Simulation summary

Nb3Cr3C (Fd-3m, #227); DFT (r2SCAN); interband imaginary permittivity ε″ at 0.5 eV 88; interband imaginary permittivity ε″ at 0.75 eV 100; interband imaginary permittivity ε″ at 1 eV 62; interband imaginary permittivity ε″ at 1.25 eV 39; interband imaginary permittivity ε″ at 1.5 eV 40; interband imaginary permittivity ε″ at 2 eV 36